With TM, we obtain for Ti2CuAl3 (R-3m) a density of states within about 0.2 eV of the Fermi level of 0.828 states/eV per atom, a spin polarisation near the Fermi level of -12.35 % and a largest spin moment on one atom of 0.288 μB.
Calculations on TaTiN2 (P31m) with HISS yield a computed band gap of 0.0 eV.
With r2SCAN+D3(BJ), we obtain for NiSe2 (P-3m1) a lattice constant a of 3.541 Å, a lattice constant c of 4.963 Å, a density of 6.675 g/cm³, a mean distance to the nearest neighbour of 2.380 Å, a shortest distance from Ni to its first shell of neighbours of 2.380 Å and a longest distance from Ni to its first shell of neighbours of 2.380 Å. In experiments on NiSe2 (Pa-3), the density is 6.7948 g/cm³ (300 K).
Calculations on I2BrF (C2/m) with PET-MAD-S 1.6+D3(BJ) (machine-learned potential) yield a volume of 34 Å³/atom.